Calculations on γ-CuTi [P4/nmm] with BLYP (remark: doubtful: it includes the strain energy of another functional's geometry) yield an energy relative to the P-6m2 structure of -228.2 meV/atom.
With PBEsol, we obtain for MoZrN2 [P-6m2] (+0.5% isotropic strain within the (0001) plane) a volume of 12.7 Å³ per atom.
Calculations on MnP-type PdSi [Pnma] (+1.5% biaxial strain in the (001) plane, other dimensions held) with PBE yield a mean distance to the nearest neighbour of 2.473 Å, a shortest distance from Si to its first shell of neighbours of 2.473 Å and a longest distance from Si to its first shell of neighbours of 2.836 Å.
With MACE-MPA-0 (machine-learned potential), we obtain for Zn5MgTe6 [R3] a lowest optical phonon at the zone centre (negative if imaginary) of 41.38 cm⁻¹.
Calculations on PtRuIr2Si8 [Pmm2] with PET-OMat-S (machine-learned potential) yield a volume of 15.7 Å³ per atom.
With MACE-MPA-0 (machine-learned potential), we obtain for TiSiN2O [Cc] (+1.2% biaxial strain in the (010) plane) (remark: doubtful: it relaxed to a cell whose proportions differ from the given one's by over 8%) a volume of 13.7 Å³ per atom.
With r²SCAN+D4, we obtain for MgKSb [P4/nmm] (-4.5% (110) biaxial strain, out-of-plane dimension fixed) a mean electron mass of 0.29 electron masses.
Calculations on NiPdGe [P4/nmm] with PBE yield a Drude plasma energy (mean over directions) of 3.211 eV, a Drude plasma energy (in the basal plane) of 3.275 eV, a Drude plasma energy (along c) of 3.080 eV, a resistivity times mean free path, ρλ (mean over directions) of 28.44 10⁻¹⁶ Ω m², a resistivity times mean free path, ρλ (in the basal plane) of 26.54 10⁻¹⁶ Ω m² and a resistivity times mean free path, ρλ (along c) of 33.17 10⁻¹⁶ Ω m².
Calculations on InAlO3 [R-3c] with PBEsol yield an elastic constant C13 of 95.48 GPa, an elastic constant C33 of 304.4 GPa, an elastic constant C44 of 93.04 GPa, a Poisson's ratio (Hill average) of 0.328, a longitudinal speed of sound in a polycrystal of 6.868 km/s and a transverse speed of sound in a polycrystal of 3.474 km/s.
Calculations on a nanosheet of Bi2MgSe4 with r2SCAN yield a calculated band gap of 1.12 eV.
With optB86b-vdW, we obtain for VZrBa2S6 [P-3m1] (same cell size and shape as Sr2ZrVS6) a net moment of 0.05 μB per atom.
With PBEsol, we obtain for Sn4Se3S [Pm-3m] a lowest optical phonon at the zone centre (negative if imaginary) of -54.44 cm⁻¹.
Calculations on SnSi4C5 [R3m] (+2.4% isotropic strain within the (10-10) plane) with PET-OMAD-S (machine-learned potential) yield a volume of 11.8 Å³ per atom.
Calculations on anatase titanium dioxide (+1% uniaxial strain parallel to [110]) with PBE yield an energy relative to the unstrained cell of 0.559 meV/atom and a uniaxial stress, positive in tension of 1.621 GPa.
Calculations on HfZrO4 (HZO) [C2/m] (same cell size and shape as HfTiO4) with SevenNet-0 (machine-learned potential) yield a lowest optical phonon at the zone centre (negative if imaginary) of -87.03 cm⁻¹.
Calculations on Hg3P2 (mercury(II) phosphide) [Pn-3m] (same cell size and shape as Hg3As2) with PBEsol yield a density of states within about 0.2 eV of the Fermi level of 0.422 states/eV per atom.
Calculations on TiZrHf2Si4 [Pm] (+0.8% isotropic strain within the (010) plane) with r2SCAN yield a lattice constant a of 5.240 Å, a lattice constant b of 3.717 Å, a lattice constant c of 6.885 Å, a density of 7.533 g/cm³, a mean distance to the nearest neighbour of 2.560 Å and a shortest distance from Si to its first shell of neighbours of 2.430 Å.
With HSEsol, we obtain for ZnPbS2 [R-3m] a calculated smallest direct gap of 1.433 eV.
With PET-OMAD-S (machine-learned potential), we obtain for AlSr2SbO6 [Fm-3m] a volume of 11.7 Å³ per atom.
With r2SCAN, we obtain for Sn2ZrBa3O9 [Cmmm] (same cell size and shape as Ba3ZrTi2O9) a mean distance to the nearest neighbour of 2.194 Å and a mean distance from the Sn site to its 5 nearest neighbours of 2.027 Å.
With PBEsol, we obtain for Pt4ZrLu [F-43m] an energy of formation of -0.96 eV per atom.
Calculations on MoV4Ti [F-43m] with PBE yield a density of states within about 0.2 eV of the Fermi level of 1.347 states/eV per atom.
With RPBE, we obtain for Si2As3PO14 [P1] a hole mass (harmonic mean over directions) of 2.439 m_e.
Calculations on Ti2WHf2C5 [R3m] (+2.25% uniaxial strain parallel to [1-100]) with MACE-MPA-0 (machine-learned potential) yield an energy relative to the unstrained cell of 7.186 meV/atom and a uniaxial stress, positive in tension of 9.118 GPa.
Calculations on SnGe [C2/m] (+4.5% (010) biaxial strain, out-of-plane dimension fixed) with rSCAN yield a calculated band gap of 0.00 eV.
Calculations on Ge2Si [Imm2] (at 8 GPa) with PBEsol (remark: without LO-TO splitting) yield a top optical phonon of 442 cm⁻¹.
With r²SCAN+rVV10, we obtain for TiS2 (titanium disulfide) [P6_3/mmc] a lowest optical phonon at the zone centre (negative if imaginary) of 24.92 cm⁻¹.
With PBE0@PBE, we obtain for HfZr2SiO8 [I-4] (remark: doubtful: the step to a band edge, which was taken from another method's bands, may not hold here) a calculated band gap of 6.94 eV.
Calculations on GaCsSeTe [Fmmm] with PBE yield an energy of formation of -0.81 eV per atom.
Calculations on MoPtNi [Imm2] (-2% uniaxial strain along [001]) with PBE yield a density of states within about 0.2 eV of the Fermi level of 0.678 states/eV per atom and a mean Fermi velocity of 4.339 10⁵ m/s.
With LDA, we obtain for ZrPbO2Se [P4/mmm] an elastic constant C13 of 28.84 GPa, an elastic constant C33 of 172.5 GPa, an elastic constant C44 of 22.16 GPa, a Poisson's ratio (Hill average) of 0.295, a longitudinal speed of sound in a polycrystal of 5.107 km/s and a transverse speed of sound in a polycrystal of 2.756 km/s.
Calculations on SnMgGe2Sb4 [Cm] (+1.5% uniaxial strain parallel to [010]) with r2SCAN yield a lattice constant a of 11.48 Å, a lattice constant b of 6.329 Å, a lattice constant c of 8.159 Å, a density of 5.996 g/cm³, a mean distance to the nearest neighbour of 2.851 Å and a shortest distance from Mg to its first shell of neighbours of 2.925 Å.